Calculated properties

formula  system  method  remark  segregation energy from a substitutional site in bulk CoSi2 (negative if bound) [eV]
S substituting for Si at the Σ9 (221)[1-10] symmetric tilt grain boundary in fluorite CoSi2  substituting on the most open Si site, one solute atom per 1.27 nm²  r2SCAN  not checked against measurements  -0.02
boron substituted for silicon at the coincidence interface between silicon-terminated CoSi2(111) and tantalum-terminated WC-structured TaN(0001)  substituting for Si 2.6 Å from the interface plane, one solute atom per 0.86 nm², matched at 7:12 surface cells, rotated by 10.9°, TaN strained by -2.2% and -2.2%  r2SCAN  not checked against measurements; an idealized interface, with no sites tried inside the TaN  -1.13